SiO2 on the polar faces of 4H-SiC (model 2), O atom (bonded to 1 C at 1.46 Å and 1 Si at 1.63 Å with an angle of 128°; 0.7 Å into the amorphous SiO2 from the interface at the C face (000-1) of 4H-SiC) in a stack | DFT-HSE06 (remark: one small model of the interface) | oxygen partial atomic charge (IAO scheme, ground state): -0.67 e
gas-phase reaction e + Co(NH2)2 → NH2⁺ + Co(NH2) + 2e | CCSD(T)//ωB97X-D3(BJ) (remark: not checked against measurements) | 0 K thermochemical threshold energy: 14.83 eV
single Co adatom on chlorinated monoclinic HfO2(-111), with 2.3 terminal Cl and 6.9 bridging Cl per nm², surface reaction allowed | r²SCAN+rVV10 (remark: this method missed its lab check; it reacts with the surface, and a lower structure may well be missing) | adatom adsorption energy vs. free atom, sign chosen so that positive means bound: 2.47 eV
isolated system of one neutral nitrogen atom and one neutral oxygen atom, lowest-lying state found, measured from the free-atom dissociation limit | scalar-relativistic MP2 (remark: not checked against measurements) | interatomic potential at 0.05 Å: 11574.8 eV | interatomic potential at 0.07 Å: 7408.8 eV | interatomic potential at 0.1 Å: 4439.1 eV | interatomic potential at 0.125 Å: 3123.1 eV | interatomic potential at 0.15 Å: 2290.2 eV | interatomic potential at 0.2 Å: 1344.7 eV
a-SiO2 with a surface OH coverage of 4.1 per nm², HfCl4 adsorbed on a full inhibitor layer of methanesulfonic acid (bound by MeSO3H + OH* → CH3SO3* + H2O; 3.4 per nm²), less one molecule per cell,, simulation cell cross-section 1.45 nm² | r²SCAN+rVV10 (remark: one patch of a glass that a learned potential made; the slab has a lower form) | nearest-neighbour distance from the molecule's Hf to inhibitor O: 2.23 Å | height of the precursor Hf atom above the topmost heavy atom of the undisturbed layer: -0.1 Å | q_Bader of the adsorbed molecule: -0.06 e
pristine NiSi(010) in the Pnma setting with b as the smallest lattice parameter, O atom (bonded to C) of intact adsorbed CO, coverage = 0.89/nm2 | r²SCAN+rVV10 (remark: the thin slab distorts; the surface is metastable, as it has a lower form) | O–C bond length: 1.14 Å | height relative to the topmost heavy atom of the surface before adsorption: 3.0 Å
amorphous In-Ga-Zn-O (In:Ga:Zn = 2:3:1), O atom (neighbours Ga at 1.90 Å (which has 4 O), Zn at 2.03 Å (4 O), Ga at 2.03 Å (5 O), In at 2.19 Å (5 O); 2.37 Å from the defect) at an O vacancy (charge +1; the missing O was bonded to 1 In and 2 Ga; nearest metals Ga at 1.8 Å, In at 2.1 Å, Ga at 2.6 Å, Ga at 3.4 Å and Ga at 3.7 Å) | HSE06 on r²SCAN geometries (remark: not checked against measurements; a learned potential made the glass; this form is never the stable one in HSE06) | isotropic ¹⁷O hyperfine constant a_iso: -92.0 MHz | smallest-magnitude ¹⁷O A-tensor principal component: -84.0 MHz | ¹⁷O hyperfine tensor eigenvalue of second-largest magnitude: -84.0 MHz | oxygen-17 principal hyperfine parameter A of largest magnitude: -107 MHz
reduced-density amorphous InGaZnO4 (ρ = 5.24 g cm⁻³), O atom (of a hydroxyl; neighbours Ga at 1.84 Å (which has 4 O), Zn at 2.00 Å (4 O); H at 0.982 Å; 0.98 Å from the defect) at interstitial H (charge +1; as a hydroxyl; nearest metals Ga at 2.3 Å, Zn at 2.6 Å, Zn at 2.8 Å, Ga at 3.3 Å and In at 3.5 Å) | r²SCAN with half a core hole (remark: such values missed their lab check; a learned potential made the glass) | O K-edge NEXAFS onset shift referenced to the same atom without the defect: 2.05 eV | centre-of-gravity shift of the O K-edge absorption spectrum with respect to the same atom in the defect-free cell: 1.34 eV